DFT results

HSE gives AuAgIn₃Sn (space group Pmm2) (at 3 GPa) a N(E) within ~0.2 eV of EF of 0.276 states/eV per atom.
HSE gives YPb₂ (space group Cmcm) (-0.75% biaxial strain in the (100) plane) a N(E) within ~0.2 eV of EF of 0.455 states/eV per atom.
HSE predicts that Li₂CuP (space group F-43m) has a theoretical band gap Eg of 1.87 eV.
r2SCAN+D4 predicts that CsCaCO₃F (space group P-6m2) (remark: without LO-TO splitting) has a maximum zone-center phonon frequency (no LO-TO splitting) of 1476 cm⁻¹.